Simulation summary

crystal & space group & method & remark & result \\
\hline
PtSeO4 & Cmcm & r2SCAN & - & electron band mass 0.49 m_e \\
Ba-Pd-Bi compound BaPdBi$_2$ & Cmcm, #63 & TM & doubtful: it includes the strain energy of another functional's geometry & heat of formation -0.68 eV atom⁻¹ \\